First-principles data

compound & symmetry & system & functional & remark & total-energy difference E − E(ordered I$\bar{4}$m2) [meV atom⁻¹] \\
\hline
CaRuCuSi$_{2}$ & C2 & - & AM05 & doubtful: it includes the strain energy of another functional's geometry & -29.73 \\
Au$_{3}$AgIn$_{3}$Sb$_{2}$ & C222 & - & r²SCAN-L & doubtful: it includes the strain energy of another functional's geometry & 2.185 \\
RbNaCdTe$_{2}$ & P2/c & - & r2SCAN meta-GGA & doubtful: it includes the strain energy of another functional's geometry & -12.80 \\
MgLaIrGe2 & F222 & F222 order & optPBE-vdW & doubtful: it includes the strain energy of another functional's geometry & 30.96 \\
CaAgZnSi$_{2}$ & C2 & - & HSE06 hybrid DFT & doubtful: it includes the strain energy of another functional's geometry & -0.417 \\
In2Ga2AlSb5 & C2 & - & DFT (PBEsol) & doubtful: it relaxed to a cell whose proportions differ from the given one's by over 8% & -1.112 \\
CrHfCN & P2$_{1}$/c & - & AM05 & doubtful: it includes the strain energy of another functional's geometry & 2.915 \\
CoPdZrSi$_{2}$ & C2 & - & HSE06 hybrid DFT & doubtful: it includes the strain energy of another functional's geometry & -37.22 \\
SrFeRhAs$_{2}$ & F222 & F222-ordered & HSE06 hybrid DFT & doubtful: it includes the strain energy of another functional's geometry & -27.96 \\
CeIrCoSi$_{2}$ & F222 & - & DFT (PBEsol) & doubtful: the cells may be in different spin or electronic states, so their differences needn't come from the stated change & -4.202 \\
SrMnNiGe$_{2}$ & C2 & - & SOGGA & doubtful: it includes the strain energy of another functional's geometry & 40.58 \\
CaCoRuGe$_{2}$ & C2 & - & vdW-DF3-opt2 & doubtful: it includes the strain energy of another functional's geometry & -4.794 \\
SrCuMnGe$_{2}$ & F222 & F222-ordered & DFT-LDA & not the ground state; doubtful: it includes the strain energy of another functional's geometry & 5.559 \\
MgCd$_{2}$Zn$_{2}$O$_{5}$ & C2 & - & optB88-vdW & doubtful: it includes the strain energy of another functional's geometry & -1.761 \\
InGa2Al2P5 & C222 & - & TM & doubtful: it includes the strain energy of another functional's geometry & -4.469 \\
Sn$_{3}$GeSi$_{2}$ & C222 & - & DFT-LDA & doubtful: it includes the strain energy of another functional's geometry & -0.120 \\